DFT results

AlN, Al on the N site, total magnetization (μB): 1 for q = +3, 0 for q = +2, metastable minimum for q = +2 by r2SCAN (remark: one charge is never the lowest (negative U); such barriers missed their lab check, and real ones can be far lower) -> classical activation energy for electron capture at charge +3, from the CC diagram 1.73 eV, nonradiative electron capture barrier in the Marcus approximation, charge state +3 before capture 1.33 eV, classical h⁺ capture barrier (CCD curve crossing, q_initial = +2) 0.48 eV, hole capture barrier from Marcus theory (initial charge state +2) 0.41 eV
a-SiO2 with F at an areal density of 4.1 × 10¹⁴ cm⁻², etch step (*O)2SiF2 + HF(g) + H2O(g) → (*O)SiF3 + *OH + H2O(g) (HF breaking the Si-O back bond, with H2O as the proton's relay; once the site has reacted with 1 HF), Si site with initial bond lengths Si-F 1.56, 1.57 Å and Si-O 1.60, 1.60 Å, breaking the 1.60 Å bond, 1.45 nm² cell by r2SCAN+rVV10 (remark: this method missed its lab check on barriers; a barrierless path may exist; a higher saddle may lie on the way; one patch of a glass that a learned potential made; one site of one small amorphous model; the saddle covers only a later part of the step; the surface is metastable, as it has a lower form) -> activation energy from the adsorbed state 0.15 eV, ΔETS vs. isolated reactants -0.94 eV, effective activation energy Ea,eff (largest rise from any state to any subsequent state, desorption included) 0.57 eV
amorphous Ga-Zn oxide (Ga:Zn = 2:1), Ga atom (bonded to 4 O; 3.24 Å from the defect) at interstitial H (charge -1; as H on metal; nearest metals Zn at 1.6 Å, Zn at 1.7 Å, Zn at 2.8 Å, Ga at 3.0 Å and Zn at 3.1 Å) by r2SCAN (remark: not checked against measurements; a learned potential made the glass; usually not the lowest form at this charge; without the cell's charged background, about 0.2 eV higher per unit of positive charge; with the core hole its sign may differ) -> Ga 1s binding energy shift in the initial-state approximation, relative to the Ga mean in the pristine film 0.24 eV, initial-state Ga 1s core-level binding energy shift relative to the same atom in the defect-free structure -0.09 eV
non-crystalline In–Ga–Zn oxide with [In]:[Ga]:[Zn] = 5:1:3, O atom (bonded to 4 In; 2.56 Å from the defect) at an O vacancy holding one H (charge -1; as H on metal; the missing O was bonded to 3 In and 1 Zn; nearest metals In at 1.6 Å, In at 2.0 Å, Zn at 2.1 Å, In at 2.7 Å and In at 3.4 Å) by HSE06 on r2SCAN geometries (remark: such values missed their lab check; a learned potential made the glass; it may ionize in a larger cell; metals trap two of the electrons, and in HSE06 such forms are almost never as stable as charge +1) -> ¹⁷O quadrupolar coupling constant C_Q -0.65 MHz
non-crystalline In–Ga–Zn oxide with [In]:[Ga]:[Zn] = 1:3:6, O atom (bonded to 1 In and 3 Zn; 2.79 Å from the defect) at an O vacancy with one H 4.0 Å away (charge -1; as H on metal; the missing O was bonded to 2 Ga and 2 Zn; the metals nearest to the vacant site are Ga at 1.3 Å, Zn at 1.8 Å, Zn at 2.0 Å, Zn at 3.1 Å and Ga at 3.6 Å) by LAK on r2SCAN geometries (remark: such values missed their lab check; a learned potential made the glass; metals trap two of the electrons, and in HSE06 such forms are almost never as stable as charge +1; includes a lasting rearrangement of the glass) -> ¹⁷O quadrupolar coupling constant C_Q 3.50 MHz
ZnTe, complex of Te-site Cl and a H interstitial, charge-state-specific ground-state geometry by HSE06 (remark: not checked against measurements) -> relaxation volume ΔV_rel of the 0 charge state -2.5 Å^3, minimum dE_f/dε over defect orientations for biaxial tensile strain in the (001) plane, charge state 0 -34 meV/%, largest (most positive or least negative) strain derivative of the formation energy among defect orientations, (001) biaxial tension, q = 0 89 meV/%, strain derivative of the defect formation energy for uniaxial stress along [110] (tensile strain positive), charge state 0, minimum over defect orientations -17 meV/%, dE_f/dε for uniaxial stress ∥ [110] (ε > 0 in tension, q = 0, max. over orientations) 68 meV/%
Si2CN4 [Aea2, orthorhombic], Si-site K by HSE06 -> closest potassium–nitrogen distance, charge state +3 2.68 Å, displacement of K from the lattice site in charge state +3 3.89 Å, closest potassium–nitrogen distance, charge state +1 2.71 Å, displacement of K from the lattice site in charge state +1 2.99 Å, closest potassium–nitrogen distance, charge state -1 2.62 Å, displacement of K from the lattice site in charge state -1 1.72 Å
ZrAl [Cmcm, orthorhombic], complex of a C interstitial and a vacant Zr site, in a hole beside the vacant site by LAK + defect scattering theory (remark: not checked against measurements) -> isotropic average of the dilute-limit defect resistivity per at.% 52.2 μΩ cm per at.%
amorphous In-Zn oxide (In:Zn = 2:1), In atom (bonded to 5 O; 2.12 Å from the defect) at an O vacancy holding one H (charge +1; as H on metal; the missing O was bonded to 2 In and 2 Zn; nearest metals Zn at 1.8 Å, Zn at 2.0 Å, In at 2.1 Å, In at 3.0 Å and In at 3.7 Å) by r2SCAN (remark: not checked against measurements; a learned potential made the glass; includes a lasting rearrangement of the glass; without the cell's charged background, about 0.2 eV higher per unit of positive charge; with the core hole its sign may differ) -> In 1s binding energy shift in the initial-state approximation, relative to the In mean in the pristine film 0.70 eV, initial-state In 1s core-level binding energy shift relative to the same atom in the defect-free structure 0.47 eV
Pca2_1 Hf0.5Zr0.5O2 (010) slab in vacuum (6 cation layers), pristine surfaces, 1×2 lateral cell, c-axis polarization, Hf and Zr occupying alternate cation planes by r2SCAN+rVV10 (remark: not checked against measurements; it may have no barrier to the lower form; only metastable) -> average metal–oxygen bond distance for O bonded to 2 cations on the side with the lower vacuum level 1.98 Å, average net charge from Bader partitioning for oxygen bonded to 2 cations at the surface with the lower vacuum energy level -1.23 e, average metal–oxygen bond distance for O bonded to 4 cations on the side with the lower vacuum level 2.23 Å, average net charge from Bader partitioning for oxygen bonded to 4 cations at the surface with the lower vacuum energy level -1.37 e
CF2/RuO2(110), clean surface, molecular adsorption, coverage 0.85 nm⁻² by r2SCAN+rVV10 (remark: the slab's magnetism is unchecked; the slab's magnetism is probably much exaggerated) -> adsorbate charge state from Bader charge analysis (net charge, electron gain negative) 0.40 e, adsorption-induced work function change 0.20 eV, absolute Hirshfeld spin moment of the adsorbate 0.03 μ_B
Zr-substitutional Co in freestanding ML 1T-ZrS2 by r2SCAN+rVV10 (remark: such values missed their lab check) -> (+2/+1) double donor level above the valence band -0.29 eV, (+2/+1) double donor level below the conduction band 1.82 eV, ε(+2/+1) − E_vac -7.09 eV, (+1/0) donor level above the valence band 0.03 eV, (+1/0) donor level below the conduction band 1.50 eV, ε(+1/0) − E_vac -6.77 eV
CH2CCHCCH* dissociation to CH2CCH* + CHC* on NiAl(100)-Al by harmonic transition-state theory on r2SCAN+rVV10//rev-vdW-DF2 (remark: the same calculation in rev-vdW-DF2 missed its lab check on barriers) -> log10(k1/s⁻¹), forward step, T = 200 °C -0.8, log10(k1/s⁻¹), forward step, T = 300 °C 1.7, log10(k1/s⁻¹), forward step, T = 400 °C 3.4, base-10 logarithm of the per-site reverse rate constant in s⁻¹ at 300 °C and unit coverages -1.2, reactive sticking coefficient at 300 °C (log10) 0.0
Si(110)/SiO2/HfO2 stack, Hf atom (bonded to 7 O at 1.99 to 2.38 Å; 1.9 Å from the defect's centre; 5.1 Å into the amorphous HfO2 from the SiO2/HfO2 interface nearest the channel's lower face) at an O vacancy (charge +2; 4.8 Å into the amorphous HfO2 from the SiO2/HfO2 interface nearest the channel's upper face) in a stack by HSE06 ΔSCF (remark: atoms' shifts narrowly missed their lab check; one small model of the interface; includes a wider rearrangement of the stack; without the defect, a final state kept from drawing electrons into an empty level; a final state kept from drawing electrons into an empty level; the frozen core made Hf's shifts 21% too large in test molecules) -> Hf 4f chemical shift relative to the same atom in the absence of the defect 0.56 eV
4H-SiC, complex of Si-site Mg and a F interstitial, 4H polytype, charge +1, C1 but nearly Cs symmetry, atom: the defect's F, with 1 C and 1 Mg as neighbours by r2SCAN (remark: the ground state's spin is unsure) -> angle at the fluorine atom between its bonds to C and Mg 151 deg
monoclinic HfO2(-111) fluorinated to 18.3 F atoms/nm², surface F atom (bonded to 2 Hf; 0.3 Å below the adsorbate-free surface's top heavy atom; one of 2 alike) beside intact adsorbed Si(OEt)4, adsorption density 0.76 nm⁻² by r2SCAN on r2SCAN+rVV10 geometries (remark: the surface is metastable, as it has a lower form; a bond of the surface opens) -> ground-state q_Bader(F) -0.75 e, final-state partial charge on F from Bader analysis, including the charge of the core hole 0.00 e, highest minus lowest initial-state F 1s core-level shift (CLS) among like atoms 0.09 eV
amorphous In-Ga oxide (In:Ga = 1:1), Ga atom (bonded to 4 O; 3.12 Å from the defect) at interstitial H (charge +1; as a hydroxyl; nearest metals Ga at 2.5 Å, In at 2.6 Å, In at 2.9 Å, Ga at 3.1 Å and Ga at 3.2 Å) by r2SCAN (remark: such values missed their lab check; a learned potential made the glass) -> ⁷¹Ga quadrupole coupling constant (C_Q) 12.7 MHz, EFG asymmetry parameter η 0.22
reaction Ir(EtCp)(cod)* → Ir(cod)* + (EtCp)* on Ir(111) precovered with 5.6 CO per nm², 1.61 nm² cell, cod: 1,5-cyclooctadiene by harmonic transition-state theory on RPBE//rev-vdW-DF2 (remark: the barrier may be too high, as the path starts above the reactants' lowest state; any barrier to entering the layer is left out; DFT didn't follow the whole path; may be too fast, as any rise to the separated fragments isn't counted) -> log10 of the probability of reaction per impinging gas molecule at 300 °C, provided the layer does not block it -28.9
B-precovered Rh(111) (23.8 B per nm²) with adsorbed RhF6, slab cell with a surface area of 1.01 nm² by rev-vdW-DF2 (remark: the surface itself rearranges; the layer rearranges into a lower form than its reference; an adsorbed state may be short-lived; the layer has a lower arrangement that the search missed) -> shortest F-B distance (adsorbate F, surface B) 1.35 Å, d_max(Rh-F) within the adsorbate 2.33 Å
antiferrodistortive SrTiO3, Ti-site vanadium, charge 0, spin 1/2, about C1 symmetry, nucleus: O with 1 V at 1.93 Å, 1 Ti at 1.96 Å and 2 Sr at 2.67 to 2.73 Å, 1.93 Å from the atom with the most spin by PBEsol on HSE06 geometries (remark: some of the distortion may be the host's own) -> Fermi contact hyperfine coupling a_iso of ¹⁷O 3.13 MHz, uniaxial hyperfine constant b of the oxygen-17 nucleus (A∥ = a + 2b) -3.99 MHz, ¹⁷O CQ -1.81 MHz, Voronoi spin population of the atom 0.022 electrons
beta-Si3N4 [P63/m, hexagonal], complex of Si-site Ge and Si-site Ge, charge -1, spin 1/2, about C1 symmetry, nucleus: Si with 4 N at 1.66 to 1.74 Å, 3.07 Å from the atom with the most spin by r2SCAN on HSE06 geometries (remark: this charge is never the stable one; the isotropic part lacks core polarization) -> isotropic part of the ²⁹Si hyperfine tensor -42.0 MHz, ²⁹Si anisotropic hyperfine parameter b (with A∥ = a + 2b) -4.73 MHz
clean Si(001)-(2×1) under +3.0% biaxial strain, neutral N atom on Si's site, in-plane supercell area 2.51 nm² by r2SCAN+rVV10 (remark: a bare dimer is flat rather than buckled in some state; includes a rearrangement of the surface; its electronic state is in doubt; on this stretched face a flat dimer may be lower) -> mean N–host bond length in the third atomic layer (between the dimer rows) 1.85 Å
surface reaction AlI3_ad → AlI2_ad + I_ad on Al-terminated Al3Ta(110) in the presence of 8.6 coadsorbed Cl per nm², slab cell with a surface area of 1.4 nm² by optB88-vdW//rev-vdW-DF2 (remark: the same calculation in rev-vdW-DF2 missed its lab check on clean surfaces' barriers; the surface itself rearranges; the layer rearranges into a lower form than its reference; the layer has a lower arrangement that the search missed; counts from the reactant's rearranged layer; may include a further rebuilding of the surface) -> ETS − EIS, with the adsorbed reactant as initial state 1.28 eV
GaN:Sb (P63mc, [Sb] = 1.2×10²¹ cm⁻³, 2.78% of N sites), periodic neutral impurities, r2SCAN lattice of the undoped host, spin-orbit coupling neglected by r2SCAN (remark: not checked against measurements) -> ratio of free-carrier concentration in the host bands to dopant concentration 0.00